Calculated properties

We ran r2SCAN on one excess Cd atom in molybdenum mononitride (MoN) (Pnma, #62) (in a Mo site, the original Mo pushed off it) and found that its Bader charge on Cd is 0.91 e, its magnetic moment on the Cd atom is 0 μB, its trace of the relaxation volume tensor is 29.0 Å^3, its shortest cadmium-nitrogen distance is 2.27 Å and its shortest cadmium-molybdenum distance is 2.77 Å.
When vacancy-mediated migration of Cd in niobium carbide (NbC) (Fm-3m, #225) (substituting for Nb, as a complex with a vacant Nb site) is calculated with r2SCAN, the Bader atomic charge of cadmium in the transition-state configuration is 0.57 e, the local magnetic moment on Cd in the transition state is 0 μB, the transition-state relaxation volume is 2.1 Å^3, the shortest Cd–C separation in the transition-state geometry is 2.34 Å and the shortest Cd–Nb separation in the transition-state geometry is 2.96 Å.
We ran r2SCAN on F on Te's site next to a vacancy of Cd in zinc-blende CdTe (F-43m) (charge -1, atom: Cd with 1 F at 2.21 Å and 3 Te at 2.82 to 2.88 Å, 2.2 Å from the defect) and found that its ground-state Bader charge of Cd is 0.81 e and its change in Cd Bader charge relative to the perfect crystal is 0.21 e.
When a Cd-on-Al substitution in nickel monoaluminide (NiAl) (Pm-3m, #221) is calculated with r2SCAN, the Bader charge on Cd is -0.03 e, the magnetic moment on the Cd atom is 0 μB, the shortest cadmium-nickel distance is 2.59 Å and the shortest cadmium-aluminum distance is 2.87 Å.
When one Cd atom on a free-standing 1H-TaS2 sheet with an O impurity on one S site of the upper surface (as adsorbed, incident from above) is calculated with rev-vdW-DF2, the Bader charge of Cd is 0.56 e, the local magnetic moment on the Cd atom from Hirshfeld partitioning is 0.15 μB, the total magnetic moment is 0.18 μB, the distance of closest approach between Cd and O atoms is 2.58 Å and the distance of closest approach between Cd and S atoms is 2.83 Å.
We ran r2SCAN on vacancy-mediated migration of Cd in osmium (Os) (P63/mmc, #194) (substituting for Os, as a complex with a vacant Os site) and found that its Bader atomic charge of cadmium in the transition-state configuration is 0.33 e, its local magnetic moment on Cd in the transition state is 0 μB, its transition-state relaxation volume is 3.0 Å^3 and its shortest Cd–Os separation in the transition-state geometry is 2.64 Å.
When vacancy-mediated migration of Cd in titanium monosilicide (TiSi) (Pnma, #62) (replacing silicon, paired with a silicon vacancy, with b < c < a) is calculated with r2SCAN, the QTAIM charge of Cd in the ground-state configuration is -0.96 e, the local magnetic moment on Cd in the most stable configuration is 0 μB, the ΔV_rel (ground state) is 5.2 Å^3, the closest Cd-Si contact in the lowest-energy structure is 2.52 Å and the closest Cd-Ti contact in the lowest-energy structure is 2.63 Å.
We ran r2SCAN on a Cd-on-In substitution adjacent to a S-on-P substitution in zinc-blende indium phosphide (F-43m, #216) (charge 0, atom: Cd with 3 P at 2.52 Å and 1 S at 2.70 Å, part of the defect) and found that its ground-state Bader charge of Cd is 0.65 e.
We ran r2SCAN on vacancy-mediated migration of Cd in ruthenium aluminide (RuAl) (Pm-3m, #221) (substituting for Al, as a complex with a vacant Al site) (remark: a structure wasn't relaxed in its final electronic state; in the lowest pair an atom of Ru has filled the Al vacancy and left its own site empty) and found that its QTAIM charge of Cd in the ground-state configuration is 0.14 e, its local magnetic moment on Cd in the most stable configuration is 0 μB, its ΔV_rel (ground state) is 4.6 Å^3, its closest Cd-Ru contact in the lowest-energy structure is 2.62 Å and its closest Cd-Al contact in the lowest-energy structure is 2.89 Å.
When diffusion of interstitial Cd in Ta5N6 (P63/mcm, #193) is calculated with r2SCAN, the QTAIM charge of Cd in the ground-state configuration is 1.17 e, the local magnetic moment on Cd in the most stable configuration is 0 μB, the ΔV_rel (ground state) is 11.7 Å^3 and the closest Cd-N contact in the lowest-energy structure is 2.24 Å.